| formula | space group | case | functional | remark | relative decrease in lattice thermal conductivity κ<sub>L</sub> at room temperature [%] | increase in thermal resistivity at room temperature [m K/kW] |
|---|---|---|---|---|---|---|
| 4H-SiC | P63mc | vacancy on C's site, 4H polytype, hexagonal (h) C site, charge +2, no free-carrier scattering, 1e20 defects/cm³, averaged over directions | PBEsol (partly with r2SCAN force constants) + T-matrix and Boltzmann transport | the same calculation in r2SCAN missed its lab check on dopants that give free carriers; the defect's scattering is probably a little low; from a small supercell, whose images affect the defect strongly; a lower structure may have been missed; this charge state may not be the stable one | 60 | 3.5 |
| alpha-Al2O3 | R-3c | interstitial Na, charge +1, no free-carrier scattering, 1e20 defects/cm³, averaged over directions | HSE06 (partly with r2SCAN force constants) + T-matrix and Boltzmann transport | the same calculation in r2SCAN missed its lab check on dopants that give free carriers; the defect's scattering is probably a little low | 13 | 4.1 |
| GaInZnO<sub>4</sub> | R3m | boron substitutional on gallium, chemically ordered cell, 1E20 defects/cc, each of charge +2, B relaxes away from the substitutional site, carrier scattering of phonons omitted, direction-averaged | r2SCAN + T-matrix and Boltzmann transport | this method missed its lab check on dopants that give free carriers; the defect's scattering is probably a little low; the real, disordered material conducts heat much less well; probably a little high, from the phonon mesh | 34 | 21 |
| wurtzite AlN | - | iridium substitutional on aluminum, +2 charge state, 1 × 10²⁰ defects per cm³, excluding scattering by free carriers, isotropic average | r2SCAN + T-matrix and Boltzmann transport | this method missed its lab check on dopants that give free carriers; the defect's scattering is probably a little low | 71 | 7.1 |